As3 Ga6 N1 P1 Sb1 (Pm); AM05; E_mix (ref. Ga6P2As3Sb and Ga6N2As3Sb, both Pmm2) 12.70 meV atom⁻¹